First-principles data

With HSE, we obtain for Y₄BiAsO₄ (No. 65) a heat of formation of -2.8 eV per atom.
With r2SCAN+rVV10, we obtain for PdNiSn₄ (No. 123) a heat of formation of -0.3 eV per atom.
Calculations on HfRhP (No. 216) with LDA yield a heat of formation of -1.1 eV per atom.
Calculations on HfSn₂GeO₈ (No. 44) with GGA-PBEsol yield a heat of formation of -2.1 eV per atom.
With r²SCAN, we obtain for Au₂Cu₂TiS₄ (No. 121) a heat of formation of -0.5 eV per atom.
Calculations on MgGeN₂ (magnesium germanium nitride) (No. 160) with PET-OMat-S (machine-learned potential) yield a heat of formation of -0.4 eV per atom.
Calculations on MgAgP (No. 129) with PET-MAD-S 1.6 (machine-learned potential) yield a heat of formation of -0.4 eV per atom.
Calculations on Ru₂W₂CN (No. 119) with r²SCAN yield a heat of formation of 0.2 eV per atom.
With r2SCAN+rVV10, we obtain for Cs₂V₂Br₅Cl (No. 38) (remark: not the ground state) a heat of formation of -1.9 eV per atom.
With GAM, we obtain for Cd₃SSe₂ (No. 9) a heat of formation of -0.5 eV per atom.
Calculations on CdBe4S2Se3 (Imm2) with r2SCAN+SOC (remark: doubtful: it includes the strain energy of another functional's geometry) yield a heat of formation of -0.9 eV per atom.
Calculations on Cd₇S₄TeSe₂ (No. 8) with SOGGA yield a heat of formation of -0.5 eV per atom.